Calculated properties

compound	symmetry	case	theory	remark	result
PtZnAs2	R3m	-	LAK	-	average DOS within approximately ±0.2 eV of the Fermi level 0.464 states/eV per atom; Fermi velocity averaged over the Fermi surface 6.131 10⁵ m/s
V2TaN3	P-6m2	fixed TaNb2N3 cell	rSCAN	doubtful	average DOS within approximately ±0.2 eV of the Fermi level 0.103 states/eV per atom